| Compound | Space group | Case | observed | Functional | Remark | Magnetization M [μ_B/atom] |
|---|---|---|---|---|---|---|
| FePt2B | Pnma | lattice parameters set to FeCo2B values | - | PBEsol | - | 0.34 |
| CaMnO3 | Cmcm | - | - | B3LYP | - | 0.60 |
| BiVF6 | R-3 | - | - | PBEsol | - | 0.25 |
| SiMnSe4 | C2/m | - | - | r2SCAN+rVV10 | - | 0.49 |
| NbCoNiAl | P4/nmm | - | - | PBEsol+SOC | doubtful | 0.28 |
| MnGe | P213 | (111) biaxial strain, ε∥ = +2%, ε⊥ = 0 | unstrained MnGe (B20, P213): saturation moment per atom 0.95 μB (in a saturating field, 5 K, approximate; field-induced technical saturation above about 13 T, helimagnet, magnetization curves) | r2SCAN | - | 1.34 |
| CoNiPd2 | P-6m2 | - | - | PBEsol | doubtful: two programs disagree under PBEsol | 0.81 |
| UAl2 | Fd-3m | +1% [001] uniaxial strain | - | PBEsol+SOC | - | 0.65 |
| PuAl3 | Pm-3m | +4.5% biaxial strain in the (001) plane | - | HSE06 | - | 0.00 |
| Fe5Si7 | I4mm | (001) biaxial strain, ε∥ = -3%, ε⊥ = 0 | - | r2SCAN-L | - | 0.18 |
| Pd3Co2In2 | C2/m | +3% biaxial strain in the (100) plane | - | PBEsol | - | 0.48 |
| NaTi2O4 | Pnma | - | - | WC | - | 0.12 |